First-principles data

When Pt5SbSe3 [Pc] is calculated with r2SCAN, intrinsic part, bands filled at 300 K, the spin-Hall conductivity (SHC) at the r²SCAN level is 194 ħ/e S/cm and the unconventional spin Hall conductivity (r²SCAN, spin polarisation along the spin flow) is 474 ħ/e S/cm. When GaMgMoTa9 [P3c1] is calculated with r2SCAN, intrinsic part, bands filled at 300 K, the spin-Hall conductivity (SHC) at the r²SCAN level is -584 ħ/e S/cm and the unconventional spin Hall conductivity (r²SCAN, spin polarisation along the spin flow) is 188 ħ/e S/cm. When Re2B [P63/mmc] is calculated with r2SCAN, intrinsic part, bands filled at 300 K, the spin-Hall conductivity (SHC) at the r²SCAN level is -336 ħ/e S/cm and the unconventional spin Hall conductivity (r²SCAN, spin polarisation along the spin flow) is 276 ħ/e S/cm. When PoTe [Cmcm] is calculated with r2SCAN, intrinsic part, bands filled at 300 K, the spin-Hall conductivity (SHC) at the r²SCAN level is 166 ħ/e S/cm. We ran r2SCAN, intrinsic part, bands filled at 300 K on Ir3Mg2Sb [P-3m1] and found that its spin-Hall conductivity (SHC) at the r²SCAN level is 353 ħ/e S/cm and its unconventional spin Hall conductivity (r²SCAN, spin polarisation along the spin flow) is 48 ħ/e S/cm. We ran r2SCAN, intrinsic part, bands filled at 300 K on rocksalt HfN and found that its spin-Hall conductivity (SHC) at the r²SCAN level is -122 ħ/e S/cm and its unconventional spin Hall conductivity (r²SCAN, spin polarisation along the spin flow) is 0 ħ/e S/cm. When Bi2Ir2O7 pyrochlore is calculated with r2SCAN, intrinsic part, bands filled at 300 K, the spin-Hall conductivity (SHC) at the r²SCAN level is -145 ħ/e S/cm and the unconventional spin Hall conductivity (r²SCAN, spin polarisation along the spin flow) is 0 ħ/e S/cm. We ran r2SCAN, intrinsic part, bands filled at 300 K on Li3Rh [Fm-3m] and found that its spin-Hall conductivity (SHC) at the r²SCAN level is 539 ħ/e S/cm and its unconventional spin Hall conductivity (r²SCAN, spin polarisation along the spin flow) is 0 ħ/e S/cm. When Hf4NiSi [P4/mcc] is calculated with r2SCAN, intrinsic part, bands filled at 300 K (remark: without its moments), the spin-Hall conductivity (SHC) at the r²SCAN level is -406 ħ/e S/cm and the unconventional spin Hall conductivity (r²SCAN, spin polarisation along the spin flow) is 79 ħ/e S/cm. We ran r2SCAN, intrinsic part, bands filled at 300 K on A15 GaNb3 and found that its spin-Hall conductivity (SHC) at the r²SCAN level is -315 ħ/e S/cm and its unconventional spin Hall conductivity (r²SCAN, spin polarisation along the spin flow) is 0 ħ/e S/cm.